Formula, Method, Remark, Result
Pnma SrRuO3(100) on F-43m BeTe(110), r2SCAN+rVV10 with HSE06 band edges, this method failed a lab check: a barrier's change between two metals on one substrate, ΦBn 1.72 eV; ΦBp 0.663 eV
hexagonal BN (0001) with a SrCl2 (111) overlayer, r2SCAN+rVV10 with HSE06 band edges, -, valence-band edge of SrCl2 above that of BN -1.06 eV; conduction-band edge of SrCl2 above that of BN 0.0709 eV
1L PtTe2/Au (111), r2SCAN+rVV10, -, unrelaxed separation energy per unit area 0.965 J/m²; sheet-to-surface distance 2.67 Å; contact work function 5.20 eV; E_vac(with sheet) − E_vac(without sheet) -0.665 eV
RbHoO2 (0001) with a CaSO4 (100) overlayer, r2SCAN+rVV10 with HSE06 band edges, 4f levels left out, valence-band edge of CaSO4 above that of RbHoO2 -6.74 eV; conduction-band edge of CaSO4 above that of RbHoO2 -3.58 eV